DFT results

r²SCAN run on NbNi4Co [No. 216] finished: net magnetic moment μ = 0.4 Bohr magnetons per atom
r²SCAN run on chromium(II) sulfide [No. 194] (remark: not the ground state) finished: net magnetic moment μ = 2.0 Bohr magnetons per atom
EV93 run on AmCl2 [No. 14] finished: net magnetic moment μ = 2.3 Bohr magnetons per atom
MS-B86bl run on TiCo2PtAl2 [No. 38] finished: net magnetic moment μ = 0.3 Bohr magnetons per atom
HSE run on RuFeCoGa [No. 216] finished: net magnetic moment μ = 1.2 Bohr magnetons per atom
rVV10 run on MnRu2As [P4/mmm], spins up-up-down finished: net magnetic moment μ = 0.3 Bohr magnetons per atom
WC run on Mn2Pd12BiSb [No. 139], moments aligned ferromagnetically finished: net magnetic moment μ = 0.6 Bohr magnetons per atom
MVS run on Co6BPb2 [No. 189] finished: net magnetic moment μ = 0.9 Bohr magnetons per atom
optB86b-vdW+U+SOC run on neptunium tetrabromide [No. 141], under biaxial strain of +2.25% in the (100) plane, other dimensions fixed finished: net magnetic moment μ = 0.4 Bohr magnetons per atom
r²SCAN run on ZrMnPt2 [I-4m2], spins up-up-down finished: net magnetic moment μ = 0.3 Bohr magnetons per atom
r²SCAN run on HgFeC4N4S4 [No. 82] finished: net magnetic moment μ = 0.3 Bohr magnetons per atom
WC run on ordered Hf0.5Ti0.5Br3 [No. 225] (remark: not the ground state) finished: net magnetic moment μ = 0.2 Bohr magnetons per atom
GGA-PBEsol run on NpNi2Ge2 [No. 139] (remark: not the ground state; doubtful) finished: net magnetic moment μ = 0.7 Bohr magnetons per atom
HSE run on MnRh2Al [P4/mmm] finished: net magnetic moment μ = 1.2 Bohr magnetons per atom
GGA-PBEsol run on Ca3NbFe2S9 [No. 164] finished: net magnetic moment μ = 0.4 Bohr magnetons per atom
AM05 run on FePtCu [No. 44], spiral magnetic structure, 120° turn angle finished: net magnetic moment μ = 0.0 Bohr magnetons per atom
HSE run on Cu2CrGeSe4 [Pmn21] finished: net magnetic moment μ = 0.5 Bohr magnetons per atom
GGA-PBEsol run on MnFe11Ir4 [No. 221], -1.6% isotropic strain within the (001) plane finished: net magnetic moment μ = 2.1 Bohr magnetons per atom
GGA-PBEsol run on Na2ScRuO6 [P4/mmm], P4/mmm order with 67% unlike pairs finished: net magnetic moment μ = 0.1 Bohr magnetons per atom
DFT-LDA run on BiVCl6 [R-3], +2% uniaxial strain along [0001], other dimensions held finished: net magnetic moment μ = 0.2 Bohr magnetons per atom
GGA-PBEsol run on FePt6In [No. 123] finished: net magnetic moment μ = 0.6 Bohr magnetons per atom
DFT-LDA run on VRh [Pmma], on the lattice of NbRh finished: net magnetic moment μ = 0.0 Bohr magnetons per atom
PBEsol+SOC run on EuAgGa3 [No. 107] (remark: not the ground state) finished: net magnetic moment μ = 1.4 Bohr magnetons per atom
r2SCAN-L run on ZrMn2Cd3 [P4/mmm] finished: net magnetic moment μ = 0.0 Bohr magnetons per atom